Computed values

At the r2SCAN meta-GGA level, monoclinic Cd2O6SbTl3 (C2/m, monoclinic) shows a mh at 18° to [001] of 0.45 m_e, a b-axis hole effective mass of 0.86 m_e and a mh at 18° to the (100) plane normal of 2.1 m_e.
At the r2SCAN+U level, orthorhombic Cr2ErO8Sm (F222, orthorhombic) shows a hole effective mass along [100] of 3.2 m_e, a b-axis hole effective mass of 9.3 m_e and a hole effective mass along c of 9.9 m_e.
At the r2SCAN meta-GGA level, orthorhombic AuSe2Y (Ima2, orthorhombic) shows a hole effective mass along c of 0.17 m_e, a hole effective mass along [100] of 1.2 m_e and a b-axis hole effective mass of 2.7 m_e.
At the r2SCAN+rVV10 level, rhombohedral AgISrTe (R-3m, rhombohedral) shows a hole effective mass mh* in the (001) plane of 0.80 m_e and a hole effective mass along c of 34 m_e.
At the r2SCAN+rVV10 level, Rb2BePo2 (Ibam) shows a hole effective mass along c of 0.83 m_e, a b-axis hole effective mass of 2.3 m_e and a hole effective mass along [100] of 2.4 m_e.
At the r2SCAN+rVV10 level, monoclinic Cu2Te4ThTl2 (C2/m, monoclinic) shows a b-axis hole effective mass of 0.48 m_e, an effective mass of holes at 18° to the a-axis of 2.0 m_e and a hole effective mass mh* at 18° from the (001) normal of 4.8 m_e.
According to r2SCAN+rVV10, H2BOF3 (P21/c) has a b-axis hole effective mass of 8.7 m_e and a hole effective mass along c of 14 m_e.
At the r2SCAN+rVV10 level, monoclinic AgAsGe2Se6 (C2/c, monoclinic) shows a mh at 22° to [001] of 0.67 m_e, a mh at 22° to the (100) plane normal of 0.81 m_e and a b-axis hole effective mass of 1.5 m_e.
According to r2SCAN meta-GGA, orthorhombic Ag2O4Se (Fddd, orthorhombic) has a hole effective mass along c of 3.4 m_e, a hole effective mass along [100] of 3.5 m_e and a b-axis hole effective mass of 5.7 m_e.
According to r2SCAN meta-GGA, LaBiCu2O2Te2 (P4mm) has a hole effective mass mh* in the (001) plane of 0.42 m_e and a hole effective mass along c of 7.2 m_e.
According to r2SCAN+rVV10, monoclinic GePmS4Tl (P2_1/m, monoclinic) has a b-axis hole effective mass of 0.47 m_e, an effective mass of holes at 13° to the a-axis of 2.7 m_e and a hole effective mass mh* at 13° from the (001) normal of 3.5 m_e.
At the r2SCAN meta-GGA level, rhombohedral Na4Pm3S8Sm (R-3m, rhombohedral) shows a hole effective mass mh* in the (001) plane of 1.8 m_e and a hole effective mass along c of 1.0 m_e.
According to r2SCAN meta-GGA, CsZnRhF6 (Imma) has a hole effective mass along [100] of 2.5 m_e, a b-axis hole effective mass of 12 m_e and a hole effective mass along c of 22 m_e.
At the r2SCAN meta-GGA level, rhombohedral Ca2La4O18Ti5 (R-3m, rhombohedral) shows a hole effective mass mh* in the (001) plane of 2.5 m_e and a hole effective mass along c of 3.6 m_e.
According to r2SCAN meta-GGA, orthorhombic H6PtSr2 (Cmce, orthorhombic) has a hole effective mass along c of 0.20 m_e, a b-axis hole effective mass of 0.21 m_e and a hole effective mass along [100] of 21 m_e.
According to r2SCAN+rVV10, monoclinic AuI3K (P2_1/c, monoclinic) has a hole effective mass mh* at 2° from the (001) normal of 0.18 m_e, a b-axis hole effective mass of 3.3 m_e and an effective mass of holes at 2° to the a-axis of 5.1 m_e.
According to r2SCAN+U, monoclinic F7FeSr2 (P2_1/c, monoclinic) has a hole effective mass mh* at 6° from the (001) normal of 32 m_e.
At the r2SCAN+rVV10 level, hexagonal At2HLa (P6_3/mmc, hexagonal) shows a hole effective mass mh* in the (001) plane of 1.2 m_e and a hole effective mass along c of 2.4 m_e.
According to r2SCAN+rVV10, trigonal Cl6HfKNa (P-31c, trigonal) has a hole effective mass mh* in the (001) plane of 27 m_e and a hole effective mass along c of 7.4 m_e.
According to r2SCAN+U, tetragonal K2MoNaO4 (I-4, tetragonal) has a hole effective mass mh* in the (001) plane of 9.9 m_e and a hole effective mass along c of 9.4 m_e.
At the r2SCAN meta-GGA level, monoclinic Li3O6Ru2 (C2/m, monoclinic) shows a hole effective mass along [100] of 3.6 m_e and a b-axis hole effective mass of 3.9 m_e.
According to r2SCAN meta-GGA, BaCa2Si3O9 (P-1) has an effective mass of holes at 38° to the a-axis of 1.4 m_e.
At the r2SCAN+U level, monoclinic Li4NiO6Pt (C2, monoclinic) shows a mh at 2° to [001] of 2.9 m_e, a b-axis hole effective mass of 3.0 m_e and a mh at 2° to the (100) plane normal of 4.1 m_e.
At the r2SCAN+rVV10 level, triclinic C17H13N3O (P-1, triclinic) shows a hole effective mass mh* at 4° from the (001) normal of 10 m_e and an effective hole mass along a direction 8 degrees from the crystallographic b axis of 45 m_e.
At the r2SCAN meta-GGA level, monoclinic HfK2S6Sc2 (C2/m, monoclinic) shows a hole effective mass along [100] of 0.47 m_e, a b-axis hole effective mass of 0.47 m_e and a hole effective mass perpendicular to the ab plane of 21 m_e.
According to r2SCAN+rVV10, rhombohedral AsCl6InK2 (R3, rhombohedral) has a hole effective mass mh* in the (001) plane of 0.19 m_e and a hole effective mass along c of 0.22 m_e.
According to r2SCAN+rVV10, triclinic C6H17Cl2N3O5Pt (P-1, triclinic) has an effective hole mass along a direction 7 degrees from the crystallographic b axis of 6.7 m_e and a mh at 11° to [001] of 47 m_e.
At the r2SCAN meta-GGA level, tetragonal Cr2EuNaO8 (I-4m2, tetragonal) shows a hole effective mass mh* in the (001) plane of 31 m_e and a hole effective mass along c of 27 m_e.
According to r2SCAN+rVV10, monoclinic C8H14O5 (P2_1, monoclinic) has a hole effective mass along [100] of 2.0 m_e, a b-axis hole effective mass of 4.9 m_e and a hole effective mass perpendicular to the ab plane of 8.7 m_e.
According to r2SCAN meta-GGA, monoclinic Cs2O12Pu3Tl (C2/m, monoclinic) has a mh at 10° to [001] of 2.2 m_e, a b-axis hole effective mass of 2.2 m_e and a mh at 10° to the (100) plane normal of 17 m_e.
At the r2SCAN meta-GGA level, hexagonal AgF3 (P6_122, hexagonal) shows a hole effective mass mh* in the (001) plane of 4.5 m_e and a hole effective mass along c of 0.80 m_e.
At the r2SCAN meta-GGA level, tetragonal BrCsO4 (I4_1/amd, tetragonal) shows a hole effective mass mh* in the (001) plane of 6.9 m_e and a hole effective mass along c of 5.9 m_e.